HSE06 at r2SCAN's lattice run on quartz (SiO₂) in P3₂21, trigonal, hafnium substitutional on silicon neighboring an aluminum substitutional on silicon, defect charge 0, C1 point symmetry finished: ⟨d(Al–O)⟩ over 4 O neighbors of the defect Al = 1.736 Å
RPBE at r2SCAN's lattice run on HfO₂ in Pca2₁, orthorhombic, silicon substitutional on hafnium neighboring a carbon substitutional on oxygen, charge +1, at a 4-fold site of O, C1 symmetry, local vibrational mode: the 2nd highest of 4, mainly a stretch of O-Si (remark: its lab check passed, but had no case like this) finished: harmonic vibrational frequency = 855 cm^-1